DFT results

## RuSi in Pm3̄m, slip by 1/2[1-11] on (110)
RPBE on r2SCAN geometries results
remark: not checked against measurements
GSFE at full slip (normal relaxation only): 1343 mJ/m²